Computed values

Calculations on monoclinic Cu3Pd2Y2 (110) (C2/m) (7.7 Å film) with DFT (r2SCAN) yield a vacuum work function of 3.20 eV.
Calculations on a (100)-oriented film of Al4MgY (about 9 Å thick ({11-20} on the underlying hexagonal axes)) with DFT (r2SCAN) yield a vacuum work function of 4.11 eV.
Calculations on tetragonal OPRhY (101) (P4/nmm) (10.5 Å film) with N12 yield a vacuum work function of 4.17 eV.
Calculations on a (110)-oriented film of IrRhW2 (about 8 Å thick, with Cu for the outermost Rh) with hybrid DFT (HSE06) yield a vacuum work function of 4.48 eV.
Calculations on tetragonal CoNiPt2 (100) (I4/mmm) (3.8 Å film) with hybrid DFT (HSE06) (remark: doubtful: the cells may be in different spin or electronic states, so their differences needn't come from the stated change) yield a vacuum work function of 5.02 eV.
With WC, we obtain for orthorhombic BaIn2Ir (001) (Cmcm) (4.0 Å film) (remark: doubtful) a vacuum work function of 3.36 eV.
With hybrid DFT (HSE06), we obtain for the (110) surface of Ce2Ru2Al (Cmce) (10.1 Å film) a vacuum work function of 3.15 eV.
With hybrid DFT (HSE06), we obtain for the (0001) surface of Fe3As (P63/mmc) (4.2 Å film) a vacuum work function of 4.40 eV.
With hybrid DFT (HSE06), we obtain for tetragonal Al4Ga4Mg5 (110) (I4/m) (7.7 Å film) a vacuum work function of 3.79 eV.
With DFT (PBEsol), we obtain for orthorhombic Ge2Si2Ti5W (010) (Cmmm) (8.7 Å film) a vacuum work function of 3.99 eV.
With HISS, we obtain for orthorhombic Pd3Pt4 (010) (Immm) (3.9 Å film) a vacuum work function of 5.47 eV.
Calculations on the (10-11) surface of SrSn2Ge2 (P-3m1) (10.6 Å film) with hybrid DFT (HSE06) yield a vacuum work function of 3.96 eV.
With vdW-DF3-opt2, we obtain for tetragonal AlCo2Ti2 (100) (P4/mbm) (13.5 Å film) a vacuum work function of 3.99 eV.
Calculations on trigonal C2Hf3Sn2Zr (11-20) (P3m1) (8.3 Å film) with DFT (r2SCAN) yield a vacuum work function of 3.66 eV.
Calculations on cubic CaPtSi (001) (P2_13) (12.6 Å film) with DFT (PBEsol) yield a vacuum work function of 3.84 eV.
Calculations on triclinic FeNi3Pd (001) (P-1) (10.7 Å film) with DFT (PBEsol) yield a vacuum work function of 4.50 eV.
Calculations on rhombohedral Al2Nb2Ti3 (10-11) (R-3m) (7.6 Å film) with DFT (r2SCAN) yield a vacuum work function of 3.59 eV.
Calculations on tetragonal Fe4P2Sc (001) (P4_2/mnm) (5.3 Å film) with DFT (PBEsol) yield a vacuum work function of 4.39 eV.
Calculations on orthorhombic Fe2Mn (001) (Fmmm) (17.9 Å film) with DFT (PBEsol) yield a vacuum work function of 4.99 eV.
Calculations on tetragonal Ag3La4Sn (100) (I4/mmm) (13.5 Å film) with DFT (PBEsol) yield a vacuum work function of 3.20 eV.
Calculations on the (11-20) surface of LuAgSn (P63mc) (9.2 Å film) with optB88-vdW yield a vacuum work function of 4.06 eV.
With DFT (PBEsol), we obtain for orthorhombic MoTi3 (110) (Imma) (6.8 Å film) a vacuum work function of 4.52 eV.
Calculations on monoclinic Co2Ni3Pt4 (100) (C2/m) (12.2 Å film) with hybrid DFT (HSE06) yield a vacuum work function of 4.69 eV.
With DFT-LDA, we obtain for tetragonal Ga2IrTi5 (100) (I4/mmm) (11.3 Å film) a vacuum work function of 4.38 eV.